{"formula": "NiPd(BO3)2", "sg": "R-3, #148", "case": "temperature: 300", "xc": "Boltzmann equation in r2SCAN+U", "mean phonon Γ/ω at 300 K (r2SCAN+U BTE) [%]": 0.81, "wave-like tunneling fraction of the lattice thermal conductivity at 300 K from the Boltzmann transport equation with r2SCAN+U [%]": 0.86}
{"formula": "Mg4VO5", "sg": "R-3m", "case": "temperature: 300", "xc": "Boltzmann equation in r2SCAN+U", "mean phonon Γ/ω at 300 K (r2SCAN+U BTE) [%]": 0.84}
{"formula": "CuO", "sg": "P42/mmc, #131", "case": "temperature: 300", "xc": "Boltzmann equation in r2SCAN+U", "mean phonon Γ/ω at 300 K (r2SCAN+U BTE) [%]": 0.80, "wave-like tunneling fraction of the lattice thermal conductivity at 300 K from the Boltzmann transport equation with r2SCAN+U [%]": 0.61}
{"formula": "InMoO3", "sg": "R3c, #161", "case": "temperature: 300", "xc": "Boltzmann equation in r2SCAN+U", "mean phonon Γ/ω at 300 K (r2SCAN+U BTE) [%]": 1.23, "wave-like tunneling fraction of the lattice thermal conductivity at 300 K from the Boltzmann transport equation with r2SCAN+U [%]": 1.33}
{"formula": "infinite-layer SrFeO2", "case": "temperature: 300, grain: 50", "xc": "Boltzmann equation in r2SCAN+U", "mean phonon Γ/ω at 300 K (r2SCAN+U BTE) [%]": 2.98, "wave-like tunneling fraction of the lattice thermal conductivity at 300 K from the Boltzmann transport equation with r2SCAN+U [%]": 3.65}
{"formula": "HgNiO2", "sg": "R-3m, #166", "case": "temperature: 300", "xc": "Boltzmann equation in r2SCAN+U", "mean phonon Γ/ω at 300 K (r2SCAN+U BTE) [%]": 1.44, "wave-like tunneling fraction of the lattice thermal conductivity at 300 K from the Boltzmann transport equation with r2SCAN+U [%]": 0.60}